MgCdTe2 (space group R3m), (11-20) surface, 4.6 Å film by DFT-HSE06 -> computed smallest direct gap 3.166 eV
AlB3P3As (space group Pm) by DFT-r2SCAN -> lattice parameter a 5.680 Å, lattice parameter b 3.383 Å, lattice parameter c 5.962 Å
TlCs2Sb (space group P21/m, #11) by DFT-PBEsol -> lowest q = 0 optical phonon frequency ν_opt (minus sign if imaginary) 21.58 cm⁻¹
Ru2MnTa3 (110) (space group P4/mmm, #123), film thickness 8.6 Å by DFT-PBEsol -> density of states within about 0.2 eV of the Fermi energy 0.854 states/eV per atom
BaMgBi2O5 (space group Immm) by WC -> computed VBM–CBM gap 1.52 eV
PdMnSrAs2 (100) (space group I-4m2, #119), film thickness 4.2 Å by DFT-r2SCAN -> computed VBM–CBM gap 0.00 eV
VTa2C2 (11-20) (space group R-3m, #166), film thickness 4.6 Å by DFT-HSE06 -> density of states within about 0.2 eV of the Fermi energy 0.562 states/eV per atom
GaInTe3 (001) (space group P21/c, #14), film thickness 16.6 Å by DFT-PBEsol -> valence band maximum below the vacuum level 5.00 eV
AlIrF6 (space group R-3, #148), neutral vacancy on the fluorine sublattice (V_F), supercell size: 32 atoms by DFT-r2SCAN -> total spin magnetic moment of the cell 1 μ_B, maximum spin magnetic moment on a single atom 0.540 μ_B
Al3Nb2 (100) (space group C2/m, #12), film thickness 3.5 Å by MS1 -> density of states within about 0.2 eV of the Fermi energy 0.656 states/eV per atom
zinc-blende GaSb, arsenic incorporated on the gallium sublattice (As_Ga), 1 in every 16 substituted by DFT-r2SCAN -> computed occupied-unoccupied gap 0.139 eV
Sn2FeLiO6 (001) (space group C2/c, #15), film thickness 11.0 Å by TASK (remark: not the ground state) -> maximum spin magnetic moment on a single atom 4.201 μ_B
Sn2Cs4Br3ClI4 (space group C2/m, #12) by TM (remark: doubtful: it includes the strain energy of another functional's geometry) -> enthalpy of formation -1.50 eV atom⁻¹
TiNaKF6 (space group P312, #149), neutral native titanium interstitial (Ti_i), relative to the pure elements, supercell of 27 atoms by DFT-HSE06 (remark: doubtful: it includes the strain energy of another functional's geometry) -> ΔEf -1.74 eV
KHBrI (space group Pm, #6) by DFT-HSE06 -> computed largest energy gap near the Fermi level 4.759 eV, computed occupied-unoccupied gap 4.759 eV
SnGe3Se3Te (space group Pm, #6), antimony incorporated on the germanium sublattice (Sb_Ge) (site 3 of 3), doped with 8.33% antimony by r2SCAN+rVV10 -> lattice parameter a 4.748 Å, lattice parameter b 3.942 Å, lattice parameter c 11.08 Å, mean dopant–neighbour distance over the 3 closest atoms 2.727 Å, change in cell volume per atom -0.019 %
NbTa6 (space group R-3, #148) by DFT-HSE06 (remark: doubtful: it includes the strain energy of another functional's geometry) -> enthalpy of formation 0.00 eV atom⁻¹
AgKCl3 (space group C2/c, #15), neutral native silver interstitial (Ag_i), relative to the pure elements, supercell of 30 atoms by DFT-PBEsol (remark: doubtful) -> ΔEf 0.01 eV
Co3Zn (space group R-3m), (11-20) surface, 3.8 Å film by DFT-HSE06 (remark: doubtful: it includes the strain energy of another functional's geometry) -> surface energy γ 1.75 J m⁻²
Pd2Au3CuSn6 (space group C2/m), (110) surface, 12.3 Å film by DFT-r2SCAN -> computed VBM–CBM gap 0.00 eV
Ag6SrBa2 (space group P6/mmm, #191) by DFT-HSE06 -> enthalpy of formation -0.27 eV atom⁻¹
AlRhCoTi (space group I-4m2, #119) by MACE-MPA-0 (machine-learned potential) -> average volume per atom 13.5 Å³/atom
Ti2SiAs3 (space group P-4m2, #115), neutral arsenic on the silicon site (As_Si), relative to the pure elements, supercell of 48 atoms by optB88-vdW (remark: doubtful: it includes the strain energy of another functional's geometry) -> ΔEf 0.39 eV
HfCuNS (space group R-3m, #166), chlorine incorporated on the sulfur sublattice (Cl_S), 1 in every 8 substituted by DFT-r2SCAN -> lattice parameter a 3.648 Å, lattice parameter c 29.84 Å, mean dopant–neighbour distance over the 4 closest atoms 2.784 Å, change in cell volume per atom 2.272 %
MnCuRbTe2 (space group F222, #22) by DFT-r2SCAN -> maximum spin magnetic moment on a single atom 4.313 μ_B
NdRuAsO (space group P4/nmm) by PBEsol+SOC -> density of states within about 0.2 eV of the Fermi energy 1.542 states/eV per atom, maximum spin magnetic moment on a single atom 2.824 μ_B, highest atom-resolved orbital moment mL in absolute value 2.272 μ_B
CoRuBaO5 (space group C2/c, #15), neutral vacancy on the oxygen sublattice (V_O) (site 1 of 3), supercell size: 32 atoms by DFT-PBEsol (remark: doubtful: the moment doesn't fit the electron count, so bands are partly filled on this k-mesh) -> density of states within about 0.4 eV of the Fermi energy 0.607 states/eV per atom, electron spin polarization in an energy window around EF -10.08 %, total spin magnetic moment of the cell 6.548 μ_B, maximum spin magnetic moment on a single atom 2.177 μ_B
chalcopyrite GaAgTe2, molybdenum incorporated on the silver sublattice (Mo_Ag), 1 in every 8 substituted by DFT (LDA) -> computed occupied-unoccupied gap 0.000 eV
Cu5AgP (space group P4/mmm, #123), neutral vacancy on the copper sublattice (V_Cu) (12-fold site), supercell size: 28 atoms by GAM -> density of states within about 0.4 eV of the Fermi energy 0.344 states/eV per atom
NbPtCu, (11-20) film, about 9 Å thick, with Li for the outermost Cu by DFT-PBEsol -> computed VBM–CBM gap 0.00 eV
MgBe2S3 (space group Cc), (010) surface, 16.4 Å film by WC -> conduction band minimum below the vacuum level 2.87 eV
AgLaCaTe3 (010) (space group P21/m, #11), film thickness 10.8 Å by DFT-r2SCAN -> valence band maximum below the vacuum level 5.02 eV